Calculated properties

Calculations on a (100) slab of Al4YMg [Immm, #71] (8.9-Å-thick slab) with MS-B86bl (remark: doubtful: it includes the strain energy of another functional's geometry) yield a surface energy σ of 1.1 J/m2.

With MACE-MPA-0 (machine-learned potential), we obtain for a (11-20) slab of LuCa2SbO6 [R-3, #148] (11.4-Å-thick slab) a surface energy σ of 1.2 J/m2.

With GFN1-xTB (tight binding), we obtain for Si6C [R3m, #160] a density of states N(E) averaged over approximately E_F ± 0.4 eV of 0.096 states/eV per atom.

Calculations on MoVTa [P4/nmm, #129] with HSE06 hybrid DFT yield a calculated E_g of 0.0 eV.

With HSE06 hybrid DFT, we obtain for Se_O (site 1 of 3) in thortveitite-type calcium pyroarsenate (1 of 21 replaced) (remark: doubtful: the cell's symmetry or starting geometry may have kept it from a lower structure) a substitutional energy of 4.1 eV.

Calculations on a film with its surfaces parallel to the (10-10) planes of Ga2MnMg6 (~14 Å thick, indexed on the ordered crystal's axes, outermost Ga replaced by In) with r2SCAN meta-GGA yield a density of states N(E) averaged over approximately E_F ± 0.2 eV of 0.510 states/eV per atom, a spin polarization P close to the Fermi level of -24.99 % and a maximum spin magnetic moment on a single atom of 3.891 Bohr magnetons.

With GGA-PBEsol, we obtain for AgSrBa2 [R3m, #160] an elastic constant C13 of 7.45 GPa, an elastic constant C33 of 21.07 GPa, an elastic constant C44 of 4.55 GPa, a VRH Poisson's ratio of 0.349, an aggregate compressional wave velocity V_P of 2.025 km/s and a transverse wave speed c_T in a polycrystalline solid of 0.975 km/s.

With PET-OMat-S (machine-learned potential), we obtain for Pb_In in chalcopyrite silver indium telluride (1 of 8 replaced) a substitutional energy of 0.8 eV.

With AM05, we obtain for PdMoSe4 [P21/c, #14] (remark: doubtful: it includes the strain energy of another functional's geometry) a heat of formation of -0.3 eV/atom.

Calculations on Co_Fe in Ir7Fe [I4/mmm, #139] (1 of 4 replaced) with SevenNet-l3i5 (machine-learned potential) yield a substitutional energy of 0.1 eV.

With HISS, we obtain for NaZnSO4F [C2/c] a calculated largest energy gap near the Fermi level of 7.907 eV and a calculated gap between the highest occupied and lowest unoccupied levels of 7.907 eV.

With GGA-PBEsol, we obtain for Ge_Si (site 6 of 8) in Ni3Co2Mo2Si8 [R3m, #160] (1 of 24 replaced) a density of states N(E) averaged over approximately E_F ± 0.4 eV of 0.450 states/eV per atom.

With r2SCAN meta-GGA, we obtain for Ga6P2As3Sb [Pmm2, #25] an a of 4.012 Å, a cell length b of 12.06 Å and a unit-cell parameter c of 5.652 Å.

Calculations on ScZrRuCo [P4mm] with GGA-PBEsol yield a softest optical mode frequency at q = 0 (negative if unstable) of 119.6 cm⁻¹.

With GGA-PBEsol, we obtain for Al5Cu2AgCo2 [Cm, #8] a density of states N(E) averaged over approximately E_F ± 0.2 eV of 0.398 states/eV per atom, an isotropic shear modulus μ (Hill approximation) of 67.52 GPa, a VRH Young's modulus of 174.0 GPa, a VRH Poisson's ratio of 0.288, an aggregate compressional wave velocity V_P of 6.185 km/s and a transverse wave speed c_T in a polycrystalline solid of 3.373 km/s.

Calculations on Sn substituting for Sb (6-fold site) in CaV3Sb4 [Fmmm] (1 in 16) with r2SCAN meta-GGA yield an a of 5.590 Å, a cell length b of 9.741 Å, a unit-cell parameter c of 24.20 Å, an average bond length at the dopant site (6 nearest neighbors) of 2.769 Å and a ΔV/V (per-atom volumes) of -0.041 %.